Computed values

r2SCAN on HSE06 geometries predicts that interstitial Ir in 4H-SiC (P63mc) (4H polytype, charge +2, spin 1/2, about Cs symmetry) (remark: this charge is never the stable one; sensitive to the k-mesh) has a net spin on all the C atoms of 0.28 electrons, a net spin on all the Ir atoms of 0.44 electrons and a net spin on all the Si atoms of 0.28 electrons.